DFT results

Task: estimate the MACE-MPA-0 (machine-learned potential) result for a (11-20)-oriented surface of trigonal AgGaO2 (silver gallate) in P3m1 (6.4 Å slab) (remark: doubtful: the cells may differ in a second way, such as a distortion that only some of them made, so their differences needn't come from the stated change).
Answer: surface energy 0.10 J/m2

Q: What does PBE give for a (010)-oriented surface of monoclinic HfZrSi2 in P2_1/m (3.8 Å slab)?
A: The surface energy is 1.89 J/m2.